[r2SCAN] rhombohedral SrZnGe2O6 (#148): E_f = -2.08 eV atom⁻¹
[LDA] Sr2RuAlO6 (Fm-3m) (remark: not the ground state; doubtful: it includes the strain energy of another functional's geometry): E_f = -2.72 eV atom⁻¹
[PBEsol] tetragonal MgTaRu2 (#123): E_f = -0.30 eV atom⁻¹
[LDA] orthorhombic CoReS4 (#65): E_f = -0.45 eV atom⁻¹
[PBEsol] NiZn2Al (P63/mmc): E_f = -0.27 eV atom⁻¹
[HSE06] tetragonal ordered AuCd0.5Zn0.5 (#139) (remark: doubtful: it includes the strain energy of another functional's geometry): E_f = -0.18 eV atom⁻¹
[MS0] orthorhombic Ti2Ta2CoAl7 (#44) (remark: doubtful: it includes the strain energy of another functional's geometry): E_f = -0.35 eV atom⁻¹
[TM] cubic Ag4SbBi (#216): E_f = 0.06 eV atom⁻¹
[PBEsol] BaLi2GeS4 (I-42m): E_f = -1.30 eV atom⁻¹
[rev-vdW-DF2] GaSCl (R3m): E_f = -1.01 eV atom⁻¹
[r²SCAN-L] tetragonal TiAu2Zn (#123) (remark: doubtful: it includes the strain energy of another functional's geometry): E_f = -0.31 eV atom⁻¹
[PET-OMat-S (machine-learned potential)] La3Si4Sn2 (C2/m): E_f = -0.55 eV atom⁻¹